Simulation summary

According to DFT-r2SCAN, an In atom (neighbours O at 2.03, 2.11, 2.13 and 2.18 Å; nearest metal In at 3.23 Å; 2.34 Å from the defect) at an O vacancy (charge +1; the missing O was bonded to 3 In; nearest metals In at 2.0 Å, In at 2.0 Å, In at 2.3 Å, Zn at 3.4 Å and Zn at 3.5 Å) in amorphous indium zinc oxide with an atomic In:Zn ratio of 5:1 (remark: not checked against measurements; a learned potential made the glass; it may ionize in a larger cell; this method's Ga and In couplings were 30 to 70% too small in two measured radicals; the isotropic part lacks core polarization; this form is never the stable one in HSE06) has an isotropic ¹¹⁵In hyperfine coupling of 425 MHz, a principal ¹¹⁵In hyperfine value (smallest in size) of 416 MHz, a principal ¹¹⁵In hyperfine value (middle in size) of 418 MHz and a principal ¹¹⁵In hyperfine value (largest in size) of 441 MHz.
According to harmonic transition-state theory on optB88-vdW//rev-vdW-DF2, the reaction CH2CHCHCO* → CHCHCHCO* + H* on Rh(211) (remark: the same calculation in rev-vdW-DF2 missed its lab check on barriers) has a log10 of the forward rate constant in s⁻¹ (200 °C) of 7.0, a log10 of the forward rate constant in s⁻¹ (300 °C) of 8.0, a log10 of the forward rate constant in s⁻¹ (400 °C) of 8.7, a log10 of the backward rate constant in s⁻¹ (300 °C, per site at unit coverages) of 7.0 and a log10 of the reaction probability per collision from the gas (300 °C) of 0.0.
At the LAK on r2SCAN geometries level, an O atom (bonded to 2 Ga; 1.75 Å from the defect) at interstitial H (charge -1; as a hydroxyl; nearest metals Zn at 2.5 Å, Ga at 2.5 Å, Ga at 2.6 Å, Ga at 2.8 Å and Ga at 3.2 Å) in non-crystalline In–Ga–Zn oxide with [In]:[Ga]:[Zn] = 2:3:1 (remark: such values missed their lab check; a learned potential made the glass; metals trap two of the electrons, and in HSE06 such forms are almost never as stable as charge +1) shows a quadrupole coupling C_Q of ¹⁷O of -5.74 MHz.
At the DD-r2SCAN level, substitutional Ni on the Si site in 4H-silicon carbide [#186] (lowest-energy configuration for each charge state) (remark: not checked against measurements) shows a transition level above valence band (-1/-2) of 2.46 eV, a pressure coefficient of the transition level's height above the valence band (-1/-2) of 12 meV/GPa and a pressure coefficient of the transition level's depth below the conduction band (-1/-2) of -9 meV/GPa.
At the rev-vdW-DF2 level, *CH2C → *CH2 + *C on δ-Ni2Si(100) (Ni-terminated, cell axes b < a < c) shows a C-C distance in the transition state (breaking bond) of 2.05 Å, a magnitude of the transition state's imaginary frequency (rigid slab) of 272 cm-1, a net Bader charge on the adsorbate in the transition state of -1.50 e and a zero-point correction to the forward barrier of -0.06 eV.
According to TASK on r2SCAN geometries, SiC (polytype 4H, P63mc) with 3.8×10²⁰ cm⁻³ of Ga impurities at 0.781% occupancy of the Si sublattice (r2SCAN cell dimensions of the dopant-free crystal, periodic neutral dopants, h site 4-fold coordinated by C, local point group 3m, spin-orbit effects excluded) (remark: not checked against measurements; another form is close in energy, and other methods may prefer it; the mass is rough, as the band is strongly mixed) has a band velocity relative to the undoped band's (corrected for the array's band folding, at the Fermi surface) of 0.97.
At the r2SCAN-D4//PBE0-D3(BJ) level, the gas-phase reaction Al(OEt)3 + H2S → Al(OEt)2(SH) + EtOH (remark: not checked against measurements) shows a reaction enthalpy at 298 K of 22.1 kJ/mol.
At the DFT-r2SCAN level, Th at the Ir(111)/bcc Ta(110) coincidence interface (areal solute density 1/0.77 nm⁻², commensurate 6:5 surface cells, θ = 19.5°, ε(Ta) = 0.8%, -1.3%) (remark: this method missed its lab check; an idealized interface, with no sites tried inside the Ta; the conductor would break within itself first) shows a Rice-Wang change in the work of separation per solute atom (negative if embrittling) (solute on the Ta fracture surface) of -0.23 eV and a change in the work of separation per area (solute on the Ta fracture surface) of -0.05 J/m².
According to ωB97M-V//ωB97X-D3(BJ), the gas-phase dissociative electron attachment e⁻ + Hf(MeCp)2Me → Hf(MeCp)Me⁻ + MeCp (remark: not checked against measurements) has a thermochemical threshold energy at 0 K of 4.34 eV.
At the CCSD(T) with measured sublimation enthalpies and rev-vdW-DF2's formation energy of the solid level, the reaction MoI4(g) + 3/2 Si2H6(g) → MoSi2(s) + SiI4(g) + 9/2 H2(g) shows a reaction enthalpy at 298 K of -4.72 eV.
At the ωB97M-V//ωB97X-D3(BJ) level, the gas-phase dissociation TiCpCl3⁻ → TiCpCl2 + Cl⁻ (remark: not checked against measurements) shows a dissociation energy at 0 K of 2.22 eV.
At the DFT-r2SCAN level, an O atom (bonded to 1 In, 1 Ga and 2 Zn; to 1 In, 1 Ga and 1 Zn without the defect; 3.32 Å from the defect) at interstitial H (charge -1; as a hydroxyl; nearest metals Zn at 2.4 Å, Ga at 2.4 Å, Ga at 2.5 Å, Ga at 2.6 Å and In at 2.7 Å) in underdense amorphous InGaZnO4 of density 5.53 g/cm³ (remark: not checked against measurements; a learned potential made the glass; metals trap two of the electrons, and in HSE06 such forms are almost never as stable as charge +1; includes a lasting rearrangement of the glass; without the cell's charged background, about 0.2 eV higher per unit of positive charge; with the core hole its sign may differ) shows an initial-state O 1s binding-energy shift (relative to its element's mean in the defect-free film) of -0.22 eV and an initial-state O 1s binding-energy shift (relative to the same atom without the defect) of -0.39 eV.
At the r2SCAN+rVV10 on r2SCAN geometries level, (111) cleavage with Li replacing Al atoms at the fracture plane in Al (aluminum) [#225] (lithium sheet concentration 3.63/nm², equivalent to 1 in every 4 primitive planar cells, neutral supercell, split at an interlayer distance of 2.30 Å) (remark: the same calculation in r2SCAN missed its lab check) shows a change in the relaxed work of separation per Li atom (its segregation energy from the crystal to the new surface, negative if it embrittles) of -0.29 eV and a relative change in the relaxed work of separation (from the pure crystal's) of -7.6 %.
At the HSE06 on r2SCAN+rVV10 geometries level, wurtzite Al0.75Sc0.25N with Ca on 2.08% of the cation sites and Hf on 2.08% of the cation sites (stress-free, one quasi-random Al34Sc12HfCaN48 cell, lowest unconstrained path found for polarization reversal in 48 formula units) (remark: not checked against measurements) shows a switching barrier of 70.7 meV per formula unit.
At the r2SCAN+rVV10//rev-vdW-DF2 level, cleavage of RhH(PF3)* into RhH* and PF3* on MnP-type RhSi(011) terminated by Si (axis convention b < a < c) (remark: this method puts whole depositions too far uphill) shows a reaction energy (each species adsorbed separately) of 0.76 eV.
At the r2SCAN+rVV10 level, B-doped rocksalt AlN with 6.25% of the cation sites substituted (zero external stress, random alloy modelled by one Al45B3N48 SQS) (remark: this method missed its lab check) shows an energy relative to the wurtzite phase of 357.6 meV per formula unit.